[r2SCAN meta-GGA] 8H-ZnS in P63mc, (10-10) surface, ending in half a plane of Zn2S2 over Zn3S3, from the bulk band edges: ionization potential (IP) = 6.6 eV [experiment: ZnS (phase not stated): ionisation energy 7.5 eV]
[r2SCAN+rVV10] C10H18Cu2N4O10 in P-1, (01-1) surface, ending in H (out of H2O2) over O (out of NHO), H, half a plane of H, H, N, NH (out of NHO), Cu, HO2 (out of H2O2) and H, from the bulk band edges: ionization potential (IP) = 5.1 eV
[HSE06 hybrid DFT] silica(110) surface in I-42d, No. 122, outermost layer O, subsurface Si, from the bulk band edges: ionization potential (IP) = 11.2 eV [experiment: SiO2 (amorphous): ionisation energy 9.4 eV]
[HSE06 hybrid DFT] BaNiO2 in Cmcm, (110) surface, ending in Ba over O, from the bulk band edges: ionization potential (IP) = 2.9 eV
[r2SCAN meta-GGA] Pr3OsO7(001) surface in Cmcm, No. 63, outermost layer 2 O, subsurface PrOs, from the bulk band edges (remark: 4f levels left out): ionization potential (IP) = 5.0 eV
[HSE06 hybrid DFT] Pb5ZrTi4O15 in Cmm2, (010) surface, ending in half a plane of O over PbTiO, 2 O, PbTiO, 2 O and PbZrO, from the bulk band edges: ionization potential (IP) = 6.5 eV
[HSE06 hybrid DFT] boron disulfide(001) surface in P2_1/c, No. 14, outermost layer BS2, subsurface BS2, from the bulk band edges: ionization potential (IP) = 6.5 eV
[HSE06 hybrid DFT] C7H9Cl4Hg2NO(-111) surface in P-1, No. 2, outermost layer H, subsurface H and H, from the bulk band edges: ionization potential (IP) = 7.4 eV